Computed values

When CuPS in Pnma is calculated with PET-MAD corrected by r2SCAN, by classical dynamics (remark: an upper limit), the log Cu tracer diffusivity (or upper bound) in the defect-free crystal at 600 K is -8.37 log₁₀ of cm²/s.

We ran PET-OMat corrected by r2SCAN, by classical dynamics on Sr₃Cu₃Mn₂O₄S₃ in P2, #3 (element: Cu, temperature: 600, vacancies: 0) and found that its log Cu tracer diffusivity (or upper bound) in the defect-free crystal at 600 K is -5.15 log₁₀ of cm²/s.

When Cu₂S in P4₃2₁2, #96 (element: Cu, temperature: 600, vacancies: 0) is calculated with PET-MAD corrected by r2SCAN, by classical dynamics, the log Cu tracer diffusivity (or upper bound) in the defect-free crystal at 600 K is -4.93 log₁₀ of cm²/s, the log₁₀ of the MD-simulated 600 K Cu ionic conductivity σ (defect-free lattice, DFT-corrected machine-learning potential, may be an upper limit) is 0.62 S/cm and the Cu diffusion activation energy E_a (pristine crystal, MD with a DFT-corrected MLIP) is 0.19 eV.

We ran PET-MAD corrected by r2SCAN, by classical dynamics on Cu₂HfS₃ in P31c, #159 (element: Cu, temperature: 600, vacancies: 0) and found that its log Cu tracer diffusivity (or upper bound) in the defect-free crystal at 600 K is -7.62 log₁₀ of cm²/s and its log₁₀ of the MD-simulated 600 K Cu ionic conductivity σ (defect-free lattice, DFT-corrected machine-learning potential, may be an upper limit) is -3.25 S/cm.

We ran PET-MAD corrected by r2SCAN, by classical dynamics on CuZrNS in R3̄m, #166 (element: Cu, temperature: 600, vacancies: 0) and found that its log Cu tracer diffusivity (or upper bound) in the defect-free crystal at 600 K is -5.33 log₁₀ of cm²/s and its Cu diffusion activation energy E_a (pristine crystal, MD with a DFT-corrected MLIP) is 0.17 eV.